First-principles data

| Formula | Case | Theory | Remark | Result |
|---|---|---|---|---|
| α-cristobalite SiO₂(101) surface with 4.9 single silanol groups per nm² | band of the Si-O stretch of OH bonded to Si (mixed with the bend of OH bonded to Si; motion of the slab's own bonds; 9 modes per cell) at the reacting site before the step O-SiMe3* + AlCl3 → O-AlCl2* + SiMe3Cl (earlier: SiMe3(NMe2) binds at O-H and loses NMe2 as HNMe2), simulation cell of 1.6 nm² | r2SCAN+rVV10 | - | mean length of the stretching bonds 1.631 Å; Cartesian force constant between the bond's two atoms (along the bond) 26.2 eV/Å²; share of the named motion in the band 55 % |
| β-Si₃N₄(0001) with 6.0 NH₂/nm² and 6.0 NH/nm² | band of the antisymmetric Mo-Cl stretch of Cl bonded to Mo (one mode per cell) at the reacting site after the step N-MoCl4* + NH3 → N-MoCl3(NH2)* + HCl (earlier: MoCl5 binds at N-H and loses Cl as HCl; one surface proton had also moved), simulation cell of 1.5 nm² | r2SCAN+rVV10 | the product may have lower forms | mean length of the stretching bonds 2.377 Å; Cartesian force constant between the bond's two atoms (along the bond) 7.9 eV/Å² |